{"compound": "CuHg2InSe4", "space_group": "I-42m", "method": "r2SCAN+rVV10", "calculated bandgap energy [eV]": 0.0}